Simulation summary

According to BEEF-vdW, Br2 Cl4 Hf3 (#156) has a formation energy per atom of -1.5 eV per atom. At the MS2 level, TlSbSeTe (R3m) (remark: doubtful: it includes the strain energy of another functional's geometry) shows a formation energy per atom of -0.2 eV per atom. According to r²SCAN, Ge1 Si3 W2 (#38) has a formation energy per atom of -0.2 eV per atom. According to HSE, In3 Ta5 (#65) has a formation energy per atom of 0.0 eV per atom. At the SevenNet-l3i5 (machine-learned potential) level, Nb4 Ru5 V1 (#123) shows a formation energy per atom of -0.2 eV per atom. According to GGA-PBEsol, Hg3 Pb2 Te5 (#119) has a formation energy per atom of -0.1 eV per atom. At the GGA-PBEsol level, Cd5 Sn3 (#123) shows a formation energy per atom of 0.0 eV per atom. According to RPA@r2SCAN, O6 Pb2 Sc1 Ta1 (#87) has a formation energy per atom of -2.6 eV per atom. According to vdW-DF2, F6 Mo1 Na1 Rb1 (#149) has a formation energy per atom of -2.9 eV per atom. At the PET-OMAD-S (machine-learned potential) level, As1 Sb1 Sc2 (#166) shows a formation energy per atom of -1.2 eV per atom. At the r2SCAN+D3(BJ) level, F6 K2 N1 Na1 (#225) shows a formation energy per atom of -1.8 eV per atom. At the SevenNet-l3i5 (machine-learned potential) level, AgCu2PbSe4 (I-42m) shows a formation energy per atom of -0.2 eV per atom.